Calculated properties

When Cu3TaTe4 (space group P-43m) is calculated with r2SCAN meta-GGA, the volumetric mass density is 6.91 g/cm3, the decomposition energy ΔE_d (compound minus competing phases) is -96 meV/atom and the cohesive energy per atom is 3.92 eV per atom. When TlAgTe (space group Pnma) is calculated with r2SCAN meta-GGA, the volumetric mass density is 8.54 g/cm3, the decomposition energy ΔE_d (compound minus competing phases) is -11 meV/atom and the cohesive energy per atom is 2.67 eV per atom. When orthorhombic TiNiSi (space group Pnma) is calculated with r2SCAN+rVV10, the volumetric mass density is 5.79 g/cm3, the decomposition energy ΔE_d (compound minus competing phases) is -81 meV/atom, the cohesive energy per atom is 5.76 eV per atom and the Fermi-level density of states is 0.12 per eV per atom. We ran r2SCAN meta-GGA on YHf2TaO8 (space group P2/c) and found that its volumetric mass density is 8.93 g/cm3, its decomposition energy ΔE_d (compound minus competing phases) is 64 meV/atom and its cohesive energy per atom is 7.58 eV per atom. When PtTlPb (space group F-43m) is calculated with r2SCAN meta-GGA, the volumetric mass density is 13.39 g/cm3, the decomposition energy ΔE_d (compound minus competing phases) is 9 meV/atom, the cohesive energy per atom is 3.72 eV per atom and the Fermi-level density of states is 0.38 per eV per atom. When PtBe (space group Pm-3m) is calculated with r2SCAN meta-GGA, the volumetric mass density is 14.96 g/cm3, the cohesive energy per atom is 5.50 eV per atom and the Fermi-level density of states is 0.406 per eV per atom. We ran r2SCAN+rVV10 on NaTe (space group P63/mmc) and found that its volumetric mass density is 3.95 g/cm3, its decomposition energy ΔE_d (compound minus competing phases) is 26 meV/atom, its cohesive energy per atom is 2.64 eV per atom and its Fermi-level density of states is 0.43 per eV per atom. When KMgH3 (space group Pm-3m) is calculated with rev-vdW-DF2, the volumetric mass density is 1.73 g/cm3 and the decomposition energy ΔE_d (compound minus competing phases) is -17 meV/atom. We ran r2SCAN+rVV10 on Na4SnS4 (space group P-421c) and found that its volumetric mass density is 2.69 g/cm3, its decomposition energy ΔE_d (compound minus competing phases) is -26 meV/atom and its cohesive energy per atom is 3.41 eV per atom. Measurements on it find a density of 2.64 g/cm³ (tetragonal, directly measured). When ThZrBr8 (space group C2) is calculated with r2SCAN+rVV10, the volumetric mass density is 4.64 g/cm3, the decomposition energy ΔE_d (compound minus competing phases) is 56 meV/atom and the cohesive energy per atom is 4.15 eV per atom. When AgO (space group I41/acd) is calculated with r2SCAN meta-GGA, the volumetric mass density is 7.88 g/cm3, the decomposition energy ΔE_d (compound minus competing phases) is 33 meV/atom, the cohesive energy per atom is 2.98 eV per atom and the Fermi-level density of states is 0.44 per eV per atom. As measured, AgO (P21/c) has a density of 7.483 g/cm³ (298 K). We ran r2SCAN meta-GGA on NaCaNi2O4 (space group P2/m) and found that its volumetric mass density is 4.88 g/cm3, its decomposition energy ΔE_d (compound minus competing phases) is 65 meV/atom, its cohesive energy per atom is 4.71 eV per atom and its Fermi-level density of states is 0.43 per eV per atom. We ran r2SCAN+rVV10 on Sr2GaSn (space group Amm2) and found that its volumetric mass density is 4.64 g/cm3, its decomposition energy ΔE_d (compound minus competing phases) is 33 meV/atom, its cohesive energy per atom is 3.29 eV per atom and its Fermi-level density of states is 0.33 per eV per atom. We ran r2SCAN+rVV10 on InTeBr (space group P21/c) and found that its volumetric mass density is 5.14 g/cm3, its decomposition energy ΔE_d (compound minus competing phases) is -10 meV/atom and its cohesive energy per atom is 2.90 eV per atom. When L10 TiHg (space group P4/mmm) is calculated with DFT (PBEsol), the volumetric mass density is 11.53 g/cm3 and the Fermi-level density of states is 1.19 per eV per atom. We ran r2SCAN meta-GGA on LuMnFe2Be2 (space group Cmmm) and found that its volumetric mass density is 7.51 g/cm3, its decomposition energy ΔE_d (compound minus competing phases) is 114 meV/atom, its cohesive energy per atom is 4.13 eV per atom and its Fermi-level density of states is 0.52 per eV per atom. When Tl2BaIn2I6 (space group I4/mmm) is calculated with r2SCAN+rVV10, the volumetric mass density is 5.85 g/cm3 and the cohesive energy per atom is 2.88 eV per atom. We ran r2SCAN+rVV10 on Li2SiN2 (space group I-42d) and found that its volumetric mass density is 2.54 g/cm3 and its cohesive energy per atom is 4.69 eV per atom. We ran r2SCAN+rVV10 on Zr10Sb6I (space group P-31m) and found that its volumetric mass density is 7.78 g/cm3, its cohesive energy per atom is 5.36 eV per atom and its Fermi-level density of states is 0.705 per eV per atom. We ran r2SCAN meta-GGA on SrLa2Sn (space group P4/mmm) and found that its volumetric mass density is 5.90 g/cm3, its decomposition energy ΔE_d (compound minus competing phases) is 134 meV/atom, its cohesive energy per atom is 3.66 eV per atom and its Fermi-level density of states is 0.94 per eV per atom. When LiBiSe2 (space group P3m1) is calculated with r2SCAN meta-GGA, the volumetric mass density is 5.84 g/cm3, the decomposition energy ΔE_d (compound minus competing phases) is 8 meV/atom and the cohesive energy per atom is 3.04 eV per atom. We ran DFT (PBEsol) on Hf2ReOs (space group Fm-3m) and found that its volumetric mass density is 18.05 g/cm3 and its Fermi-level density of states is 0.77 per eV per atom. We ran r2SCAN meta-GGA on KVWO6 (space group Cc) and found that its volumetric mass density is 4.64 g/cm3, its decomposition energy ΔE_d (compound minus competing phases) is 17 meV/atom and its cohesive energy per atom is 5.83 eV per atom. When Sr(ClO2)2 (space group C2) is calculated with r2SCAN meta-GGA, the volumetric mass density is 3.24 g/cm3 and the cohesive energy per atom is 3.06 eV per atom. Experimentally, Sr(ClO2)2 (phase not stated) has a density of 3.23 g/cm³ (298 K). We ran r2SCAN+rVV10 on K5CuAs2 (space group P63/mmc) and found that its volumetric mass density is 2.60 g/cm3, its decomposition energy ΔE_d (compound minus competing phases) is -3 meV/atom and its cohesive energy per atom is 2.32 eV per atom. We ran r2SCAN+rVV10 on ScTaS4 (space group P2) and found that its volumetric mass density is 4.60 g/cm3, its decomposition energy ΔE_d (compound minus competing phases) is 15 meV/atom and its cohesive energy per atom is 5.67 eV per atom. We ran r2SCAN meta-GGA on ScZrFe4Si4 (space group P4/mmm) and found that its volumetric mass density is 5.47 g/cm3, its cohesive energy per atom is 5.25 eV per atom and its Fermi-level density of states is 0.332 per eV per atom. We ran PBE+D3 on HfNCl (space group Pmmn) and found that its volumetric mass density is 6.53 g/cm3. When Nb2NS2 (space group P-3m1) is calculated with r2SCAN+rVV10, the volumetric mass density is 5.47 g/cm3, the decomposition energy ΔE_d (compound minus competing phases) is 90 meV/atom, the cohesive energy per atom is 6.14 eV per atom and the Fermi-level density of states is 0.33 per eV per atom. When NaAsS2 (space group C2/c) is calculated with DFT (PBEsol), the volumetric mass density is 3.09 g/cm3. As measured, NaAsS2 (monoclinic, P21/c) has a density of 2.86 g/cm³ (directly measured density). We ran r2SCAN meta-GGA on LiBiS2 (space group R-3m) and found that its volumetric mass density is 5.40 g/cm3, its decomposition energy ΔE_d (compound minus competing phases) is -5 meV/atom and its cohesive energy per atom is 3.29 eV per atom. We ran r2SCAN+U+rVV10 on CsMnCrBr6 (space group R3) and found that its volumetric mass density is 4.33 g/cm3 and its decomposition energy ΔE_d (compound minus competing phases) is 155 meV/atom.